Computed values

Formula  Space group  Case  Theory  Remark  Result  measured
tetragonal NbRu2Ni  P4/mmm  titanium-on-niobium substitution (Ti_Nb), 1/8 substitution  DFT (PBEsol)  -  energy of substitution -0.34 eV  -
tetragonal Ca2AuZn4Si3  P-4m2  neutral gold self-interstitial (Au_i), 30-atom cell, μi = μi(pure element)  vdW-DF3-opt1  doubtful: it includes the strain energy of another functional's geometry  energy of formation 1.01 eV  -
hexagonal LaBr3(0001) slab  -  film thickness 20.0 Å  hybrid DFT (HSE06)  -  conduction band minimum below the vacuum level 2.64 eV  -
RbSnCl2I  P21/m  (110) surface, 9.2 Å film  HSE12  -  calculated minimum direct band gap 4.286 eV  -
ZrAgAl  -  slab cut parallel to the (100) plane, approximately 11 Å thick, with Cu on the outermost Ag sites  hybrid DFT (HSE06)  -  electronic DOS in a window of about ±0.2 eV centered on the Fermi energy 0.535 states/eV per atom  -
Ru2Ni3AlSi4  Cmmm  -  DFT (r2SCAN)  -  E_form -0.50 eV per atom  -
WSi  P4/nmm  (110) surface, 11.2 Å film  HISS  -  WF 4.60 eV  -
Nb2Cu  I4/mcm  (101) surface, 5.7 Å film  DFT (r2SCAN)  -  WF 4.09 eV  -
monoclinic Ca3SnPb2Hg3O6Cl6  Cm  -  HLE16  doubtful  directionally averaged hole effective mass (harmonic mean) 1.786 mₑ  -
hexagonal TaFeB4  P6/mmm  -  OFR2  -  electronic DOS in a window of about ±0.2 eV centered on the Fermi energy 0.349 states/eV per atom  -
tetragonal FeCo2Ni2(110) slab  I4mm  film thickness 5.2 Å  hybrid DFT (HSE06)  -  electronic DOS in a window of about ±0.2 eV centered on the Fermi energy 0.188 states/eV per atom; spin polarization around the Fermi energy 10.95 %; largest atomic spin magnetic moment 3.341 μ_B  -
UNi2As2  P4/nmm  (100) surface, 4.1 Å film  DFT (PBEsol)  -  surface energy per unit area 1.05 J/m^2  -
orthorhombic Si8C2Sn5Ge  Amm2  -  DFT (LDA)  -  electronic DOS in a window of about ±0.4 eV centered on the Fermi energy 0.190 states/eV per atom  -
orthorhombic SrAl2Ge2  Fmmm  -  DFT (PBEsol)  -  unit cell dimension a 5.920 Å; unit-cell edge length b 5.934 Å; lattice parameter c 12.18 Å; D_calc 4.452 g/cc; average nearest-neighbor distance ⟨dNN⟩ 2.743 Å; average nearest-neighbor distance around Sr (CN = 16) 3.511 Å  -
orthorhombic PrPdGa(010) slab  Pnma  film thickness 4.5 Å  DFT (PBEsol)  -  magnetic moment per atom 0.80 μB per atom  -
tetragonal Pb2Sn2SSe3(110) slab  P4mm  film thickness 11.9 Å  sX-LDA  -  calculated minimum direct band gap 0.847 eV  -
Co2CuAl3  P4/mmm  (101) surface, 5.4 Å film  PBEsol+SOC  -  magnetic moment per atom 0.15 μB per atom  -
hexagonal Sc6PtSe2(10-10) slab  P-62m  film thickness 19.4 Å  HSE12s  doubtful: it includes the strain energy of another functional's geometry  surface energy per unit area 0.66 J/m^2  -
orthorhombic CsBeF3(100) slab  P2_12_12_1  film thickness 7.2 Å  sX-LDA  -  calculated minimum direct band gap 8.556 eV  -
beta-Mn-type Pd3Ag2S  -  neutral sulfur-on-palladium antisite defect (S_Pd), 24-atom cell, μi = μi(pure element)  DFT (PBEsol)  -  energy of formation 1.24 eV  -
TiTe  P4/nmm  sheet, 4 layers  HISS  -  calculated energy band gap 0.00 eV  -
tetragonal MgCdSe2  P-4m2  -  hybrid DFT (HSE06)  -  average volume per atom 27.6 Å3/atom  -
monoclinic AgZn2GaSe4  Pm  tin-on-gallium substitution (Sn_Ga), 1/4 substitution  DFT (r2SCAN)  -  energy of substitution 1.20 eV  -
tetragonal V4MnAl  P4/mmm  -  vdW-DF-cx  -  electronic DOS in a window of about ±0.4 eV centered on the Fermi energy 1.137 states/eV per atom  -
V2CSi  P63/mmc  neutral Si vacancy, 32-atom cell, from the pure elements  DFT (r2SCAN)  -  energy of formation 1.65 eV  -
orthorhombic Cu2SiS3(010) slab  Fdd2  film thickness 5.5 Å  hybrid DFT (HSE06)  -  surface energy per unit area 0.43 J/m^2  -
4H-ZnS  -  arsenic-on-zinc substitution (As_Zn) (site 2 of 2), 1/16 substitution  TASK  -  calculated largest Eg near the Fermi energy 1.315 eV; calculated occupied-unoccupied gap 0.000 eV  undoped ZnS (4H, P63mc): band gap 3.85 eV
Rb4AuICl2  P2/m  Te substituting for Cl (site 2 of 2), 1 in 8  DFT (PBEsol)  -  energy of substitution 3.47 eV  -
orthorhombic InGa2As3  Pmm2  aluminum-on-gallium substitution (Al_Ga) (site 2 of 3), 1/8 substitution  BLYP  doubtful: it includes the strain energy of another functional's geometry  energy of substitution -0.75 eV  -
monoclinic LaFeCuAl5  C2  -  SevenNet-l3i5 (machine-learned potential)  -  average volume per atom 17.5 Å3/atom  -
CaRhSiN  P4/nmm  (100) surface, 3.9 Å film  hybrid DFT (HSE06)  -  E_vac − E_VBM 3.56 eV  -
rhombohedral La6NbO12(10-11) slab  R-3  film thickness 13.2 Å  DFT (r2SCAN)  -  electronic DOS in a window of about ±0.2 eV centered on the Fermi energy 0.456 states/eV per atom  -